When the band of the antisymmetric deformation of CH3 bonded to Si (6 modes per cell) at the reacting site after the step S-H* + SiMe3(NMe2) → S-SiMe3* + HNMe2 on Ge(100)-(2×1), with one SH and one H on each dimer, and every SH on the same side of the row (1.3 nm² cell) is calculated with r²SCAN+rVV10 (remark: the product may have lower forms), the intensity-weighted harmonic frequency ΣI_iω_i/ΣI_i is 1434 1/cm and the harmonic frequency ω of the deuterated analog (D for H) is 1035 1/cm.
We ran HSE06 on a Pd atom occupying a Sn lattice site in rutile SnO2 in P4_2/mnm (charge +1, spin 1/2, about C2v symmetry, nucleus: Sn with 6 O at 2.02 to 2.27 Å, 2.27 Å from the atom with the most spin, mean of 2 alike) (remark: the isotropic part lacks core polarization) and found that its Fermi contact term of the ¹¹⁹Sn hyperfine interaction is 67.0 MHz and its ¹¹⁹Sn dipolar hyperfine coupling T (A∥ = a_iso + 2T) is 4.18 MHz.